{"formula": "a-InGaZnO₄ model prepared by cooling at 3 K/ps", "case": "15 O atoms (those within 4 Å of the defect) at an O vacancy holding one H (charge -1; as H on metal; the missing O was bonded to 3 Ga; nearest metals Ga at 1.9 Å, Ga at 2.4 Å, Ga at 2.5 Å, Ga at 2.7 Å and Zn at 3.4 Å)", "xc": "r2SCAN meta-GGA", "remark": "not checked against measurements; a learned potential made the glass; it may ionize in a larger cell; metals trap two of the electrons, and in HSE06 such forms are almost never as stable as charge +1; without the cell's charged background, about 0.2 eV higher per unit of positive charge", "average O 1s XPS binding-energy shift (initial-state approximation, referenced to the same atoms without the defect) [eV]": -0.06}